Computed values

FeAu [R-3m] was studied in GAM, where its volume per atom equals 16.0 Å³ per atom. AlB2-type ZrB₂ [#191] (under uniaxial strain of -2% in the [1-100] direction) was studied in r2SCAN meta-GGA, where its density of states N(E) averaged over approximately EF ± 0.2 eV equals 0.098 states/eV per atom, its ΔE vs. the undeformed cell equals 7.232 meV atom⁻¹ and its uniaxial stress (+ tensile, − compressive) equals -11.51 GPa. tetragonal HfMnIr₂Co₂Ga₂ [#115] was studied in r2SCAN meta-GGA, where its volume per atom equals 13.8 Å³ per atom. Within HSE06 hybrid DFT, cubic barium zirconium fluoride (BaZrF₆) [#225] is found to have a theoretical smallest direct gap of 9.186 eV and an optical transition energy (median) of 14.82 eV. NbOBrI2 [C2/m] was studied in rev-vdW-DF2, where its mh* (harmonic average over directions) equals 1.185 m0. Within SevenNet-0 (machine-learned potential), HfZrPt2Pd4 [P4/mmm] is found to have a volume per atom of 16.4 Å³ per atom. CuAl8 [I4/mmm] (+2% biaxial strain in the (001) plane) was studied in HSE06 hybrid DFT (remark: doubtful), where its ΔE vs. the undeformed cell equals 7.771 meV atom⁻¹. tetragonal Mo-Re compound Mo₃Re₅ [#123] was studied in GGA-PBEsol, where its volume per atom equals 14.9 Å³ per atom. Au3TaSe4 [Imm2] was studied in PET-OMat-S (machine-learned potential) (remark: doubtful: it relaxed to a cell whose proportions differ from the given one's by over 8%), where its volume per atom equals 36.3 Å³ per atom. rhombohedral Sc₂NAs [#166] was studied in OFR2, where its ΔHf equals -1.61 eV per atom. monoclinic Fe-Pd-Pt-Ni compound Fe₃Pd₃Pt₂Ni₂ [#6] was studied in GGA-PBEsol, where its total magnetic moment per atom equals 1.17 μ_B/atom. triclinic C₅H₃BrN₂Se₂ [#1] (at 4 gigapascals) was studied in r2SCAN+D3(BJ), where its theoretical smallest direct gap equals 2.398 eV. AlScGe2O7 [C2] was studied in GGA-PBEsol, where its ΔHf equals -2.48 eV per atom. Within r2SCAN meta-GGA, triclinic Li₂InAlS₂TeSe [#1] (remark: doubtful: it includes the strain energy of another functional's geometry) is found to have a ΔHf of -1.14 eV per atom. hexagonal Ir-Co compound IrCo₅ [#189] was studied in DFT-LDA, where its total magnetic moment per atom equals 1.09 μ_B/atom. Within r2SCAN+rVV10, rhombohedral Cd₂Zn₃S₃Te₂ [#160] (in the unit cell of Mg₂Zn₃S₃Te₂) is found to have a theoretical Eg of 0.88 eV.